1. ordered SrS$_{0.2}$Se$_{0.8}$ (#71): N12-SX computed energy band gap 3.19 eV
2. ordered Hf$_{0.75}$Ti$_{0.25}$RhAs (#6), with the lattice vectors of Hf$_3$TiRh$_4$Si$_4$: r²SCAN (remark: doubtful: the average over energy may be far from the value at the Fermi level itself, and can even change the other way) density of states within about 0.4 eV of the Fermi energy 0.264 states/eV per atom
3. Mo4ZrSTe9 (Cm): GAM (remark: doubtful: it includes the strain energy of another functional's geometry) formation energy per atom -0.04 eV atom⁻¹
4. C$_{12}$H$_{12}$Cl$_4$N$_2$Pt (#2): rev-vdW-DF2 (remark: doubtful: it includes the strain energy of another functional's geometry) formation energy per atom -0.18 eV atom⁻¹
5. SnNiPd$_2$ (#123): HSE06 formation energy per atom -0.47 eV atom⁻¹
6. C10H10Br2N2Pd (C2/m): rVV10 volume per atom 11.8 Å³/atom
7. GaMo$_3$C$_2$ (#194): HSE06 computed energy band gap 0.00 eV
8. ruthenium(VIII) oxide (#15), -2% equibiaxial strain in (001): r2SCAN+D3(BJ) volume per atom 14.1 Å³/atom